First-principles data

When SiO2 (I41/amd, no. 141) is calculated with PBE, the energy relative to the P3221 structure is 232.1 meV/atom.